First-principles data

orthorhombic LuNiAl4 (Cmcm) was studied in r²SCAN, where its DOS at the Fermi level equals 0.30 per eV per atom.
orthorhombic La4AsP2O (Cmcm) was studied in r2SCAN+rVV10, where its DOS at the Fermi level equals 0.40 per eV per atom.
Within r²SCAN, cubic Ba4ZnNb3O12 (Im-3m) is found to have a DOS at the Fermi level of 0.25 per eV per atom.
La2RuIn3 (P63/mmc) was studied in r²SCAN, where its DOS at the Fermi level equals 0.31 per eV per atom.
Within r²SCAN, tetragonal Sr5Ag4Zn (P4/mmm) is found to have a DOS at the Fermi level of 0.82 per eV per atom.
Within r²SCAN, tetragonal Hf6InSn (P4/mmm) is found to have a DOS at the Fermi level of 0.69 per eV per atom.
hexagonal LaPt2Sn (P63/mmc) was studied in r²SCAN, where its DOS at the Fermi level equals 0.50 per eV per atom.
Within r²SCAN, rhombohedral Sc2Mg2Ag3 (R-3m) is found to have a DOS at the Fermi level of 0.49 per eV per atom.
tetragonal La2MgAu3Sn4 (P-4m2) was studied in r²SCAN, where its DOS at the Fermi level equals 0.35 per eV per atom.
Within r2SCAN+rVV10, tetragonal Ag2AlSnSe4 (I-4) is found to have a DOS at the Fermi level of 0.33 per eV per atom.
orthorhombic CaPd2P (Cmcm) was studied in r²SCAN, where its DOS at the Fermi level equals 0.38 per eV per atom.
orthorhombic Mg4NiSn (Immm) was studied in r²SCAN, where its DOS at the Fermi level equals 0.24 per eV per atom.
Within r²SCAN, monoclinic Ca4Ge5Si2 (P2/m) is found to have a DOS at the Fermi level of 0.37 per eV per atom.
Within r²SCAN, rhombohedral Th2Zn17 (R-3m) is found to have a DOS at the Fermi level of 0.21 per eV per atom.
tetragonal Sm2CoGa8 (P4/mmm) was studied in r²SCAN, where its DOS at the Fermi level equals 0.35 per eV per atom.
cubic MgIrPdSn (F-43m) was studied in r²SCAN, where its DOS at the Fermi level equals 0.46 per eV per atom.